{"formula": "monoclinic Ge2AsTe6", "sg": "C2/c, monoclinic", "case": "(001) slab", "xc": "r²SCAN+rVV10", "surface energy per unit area [J/m2]": 0.32}
{"formula": "cubic PtP3", "sg": "Im-3, cubic", "xc": "r2SCAN meta-GGA", "volume [Å³/atom]": 16.9}